Calculated properties

Task: estimate the RPBE result for Cl at a vacancy of Al near Al on Cu's site in CuAl [C2/m, #12] (replacing one 2a Cu atom, cell with β = 125°) (remark: not checked against measurements).
Answer: formation energy relative to that of off-center Cl on Cu's site, at the 2a Cu site -0.30 eV

Q: What does HISS give for the fluorine-lithium pair (F_i–Li_Zn) in InGaZnO4 (IGZO) [P2/m, #10] (ordered-cation model, N↑ − N↓ equivalent to 4 μB at q = +2 and 3 μB at q = +1) (remark: the same atoms are lower as another defect; from an extrapolated curve; such barriers missed their lab check, and real ones can be far lower)?
A: The classical thermal barrier for electron capture from the 1D configuration-coordinate model, starting charge state +2 is 0.74 eV, the non-radiative electron-capture barrier by Marcus theory, starting from charge state +2 is 0.78 eV and the activation barrier for capture of a hole at charge +1, Marcus model is 0.14 eV.

Task: estimate the DD-r2SCAN result for the tungsten-lanthanum pair (W_Hf–La_Hf) in ordered Hf0.5Zr0.5O2 [Pc, #7] (ordered alloy, lowest-energy configuration for each charge state) (remark: the supercell may bias an open shell's anisotropy; not checked against measurements).
Answer: minimum eigenvalue of the elastic dipole tensor P(q = -1), electron chemical potential at the VBM (positive for a defect that expands the host) 13.6 eV, elastic dipole P_mid (intermediate eigenvalue, positive for outward expansion of the crystal), charge -1, EF = VBM 16.9 eV and elastic dipole tensor, max. principal value (q = -1, EF at VBM, > 0 for expansion) 23.1 eV

Task: estimate the r2SCAN+rVV10 on r2SCAN geometries result for (100) cleavage through a layer of substitutional La on Cu sites in Cu (copper) [Fm-3m, #225] (3.92 La atoms/nm² (1 per 4 primitive surface cells), charge-neutral supercell, cleaved between atomic layers 1.79 Å apart) (remark: not checked against measurements).
Answer: relaxed cleavage energy (sum over both faces) 1.807 J m⁻²

Q: What does RPBE give for diffusion of the pair of substitutional Ti and a vacancy on Al sites in bulk Al3Sc (remark: the same calculation in r2SCAN missed its lab check; not relaxed in its magnetic state)?
A: The activation energy for migration is 1.01 eV.

Q: What does r2SCAN ΔSCF on HSE06 geometries give for a C atom (bonded to 3 Si at 1.83 to 1.85 Å and 1 Al at 1.91 Å; bonded to the added Al; 4.0 Å into the 4H-SiC from the interface at the Si face (0001) of 4H-SiC) at Al on Si's site with added H (charge 0; 1.5 Å into the 4H-SiC from the interface at the Si face (0001) of 4H-SiC) in a stack of nitrided SiO2 layer on the basal faces of 4H-SiC (remark: atoms' shifts narrowly missed their lab check; one small model of the interface)?
A: The shift in the carbon 1s core-electron binding energy from its mean inside the pristine 4H-SiC is -0.72 eV.

Task: estimate the optB88-vdW//rev-vdW-DF2 result for CH3OH(ad) → CH2OH(ad) + H(ad) on Cp/Ir(111) (Cp precoverage 1.9 × 10¹⁴ cm⁻²) (1.61 nm² of surface per periodic cell) (remark: not checked against measurements; the layer has a lower arrangement that the search missed).
Answer: reaction energy E_rxn, non-interacting separate adsorbates -0.15 eV

Task: estimate the binary-encounter-Bethe (BEB) theory on G0W0 levels//ωB97X-D3(BJ) result for gaseous PdH (name: palladium monohydride) (remark: not checked against measurements).
Answer: total electron-impact ionization cross section at the peak 7.64 Å² and electron energy at the ionization cross section maximum 74 eV

Q: What does r2SCAN on r2SCAN+rVV10 geometries give for intact adsorbed SiMe3(NMe2) on a-Si3N4 with 4.3 NH2/nm² and 4.3 NH/nm² (adsorbed at a surface density of 0.86 × 10¹⁴ per cm²) (remark: one small patch, and a learned potential made the glass; the surface is metastable, as it has a lower form)?
A: The change in vacuum level on adsorption (after minus before) is -0.19 eV.

Task: estimate the PBEsol result for the band of the O-H stretch of hydrogen-bonded OH bonded to three Al (3 modes per cell) at the reacting site before the step O-H* + SiMe3(NMe2) → O-SiMe3* + HNMe2 on hydroxylated α-Al2O3(1-102) slab bearing 4.1 terminal and 4.1 bridged OH per square nanometer of surface (cell covering 1.2 square nanometres) (remark: such values missed their lab check in r2SCAN+rVV10).
Answer: intensity-weighted centroid of the harmonic frequencies 2380 cm-1

Q: What does HISS give for a NH-decorated O vacancy near the interface of monoclinic HfO2(001) on an amorphous SiO2 layer (d = 0.2 Å from interface 1 into m-HfO2) (remark: one site in one model; shallow levels aren't counted)?
A: The stable charge state with the Fermi level at the VBM of monoclinic HfO2 is 2 e and the stable charge with the Fermi level at the CBM of monoclinic HfO2 is 0.00 e.

Q: What does r2SCAN give for an O atom (bonded to 2 In, 1 Ga and 1 Zn; 2.95 Å from the defect) at interstitial H (charge +1; as a hydroxyl; nearest metals Zn at 2.4 Å, In at 2.6 Å, In at 2.7 Å, In at 2.8 Å and In at 3.4 Å) in amorphous In-Ga-Zn oxide (In:Ga:Zn = 3:1:1) (remark: not checked against measurements; a learned potential made the glass; without the cell's charged background, about 0.2 eV higher per unit of positive charge; with the core hole its sign may differ)?
A: The initial-state O 1s core-level binding energy shift relative to the O average in the defect-free film is 0.61 eV and the defect-induced initial-state shift in the O 1s binding energy of the same atom is 0.23 eV.